Calculated properties

ScAuCuGa (F-43m), Ag substituting for Cu, 1 in 8; HSE; substitution energy 0.21 eV
InAl5P4Sb2 (P3m1), Ge substituting for Sb (next to 1 Al and 3 In), 1 in 6; PET-MAD-S 1.6 (machine-learned potential); substitution energy 0.16 eV
Sb2AsS2 (C2/m), B substituting for As, 1 in 6; PET-MAD-S 1.6+D3(BJ) (machine-learned potential); substitution energy 2.00 eV
Hf5Zr2N2 (#12), C_N center, 1-in-8 replacement; MACE-MPA-0 (machine-learned potential); substitution energy 1.91 eV
InBi (#129), Ru_In center, 1-in-16 replacement; AM05 (remark: doubtful: it includes the strain energy of another functional's geometry); substitution energy 1.27 eV
Mg2WRh3 (#123), Au_Rh center (next to 8 Mg and 4 Rh), 1-in-12 replacement; PET-OMAD-S (machine-learned potential); substitution energy -0.62 eV
L12 Pt3In (Pm-3m), Cd substituting for Pt, 1 in 24; r2SCAN+rVV10+SOC; substitution energy -0.12 eV
Hf5Co2Au (I4/mcm), Ga substituting for Au, 1 in 4; MS-PBEl (remark: doubtful: it includes the strain energy of another functional's geometry); substitution energy 0.53 eV
NbRh (#51), Hf_Nb center (site 2 of 2), 1-in-12 replacement; GGA-PBEsol; substitution energy -0.40 eV
hexagonal LiO, Sc_Li center (site 1 of 2), 1-in-16 replacement; PET-OMat-S (machine-learned potential); substitution energy -3.33 eV
MgCd5Se2Te4 (P3m1), As substituting for Te (site 3 of 4), 1 in 12; MACE-MPA-0 (machine-learned potential); substitution energy 1.00 eV
ordered VMoGe1.5Si2.5 (#38), W_V center (next to 3 Ge and 7 Si), 1-in-6 replacement; MS-PBEl (remark: doubtful: it includes the strain energy of another functional's geometry); substitution energy 0.27 eV